{"formula": "monoclinic (P21/c) ZrO2 with V on 3.12% of the cation sites and N on 1.56% of the anion sites", "case": "stress-free, one quasi-random Zr31VO63N cell", "xc": "r2SCAN+rVV10", "average transverse effective charge Z*T of V [e]": 4.59, "average transverse effective charge Z*T of Zr [e]": 5.33, "average transverse effective charge Z*T of O [e]": -2.66, "average transverse effective charge Z*T of N [e]": -2.17}